Simulation summary

interstitial H in amorphous InGaZnO4, charge -1, as a hydroxyl whose O is bonded to Zn at 1.96 Å, Ga at 2.01 Å, with the next O 1.81 Å from H
functional: DFT (r2SCAN)
remark: a learned potential made the glass; this method's wavenumbers just missed their lab check
harmonic O-H stretch wavenumber: 3406 cm-1
O-H bond length: 0.980 Å
Bader charge of H: 0.61 e